Simulation summary

Formula; Space group; Functional; Remark; Highest zone-center phonon [cm-1]
Ba2CoAgC; P4/mmm, tetragonal; r2SCAN; without LO-TO splitting; 654
BaCa3Al8; P3m1, trigonal; PET-OMat-S (machine-learned potential); without LO-TO splitting; 303